| crystal | space group | functional | result |
|---|---|---|---|
| SiPb | P63mc | PET-OMAD-S (machine-learned potential) | volume 29.5 Å³/atom |
| LiYSeTe | P3m1, No. 156 | DFT (PBE) | energy of formation -1.49 eV/atom |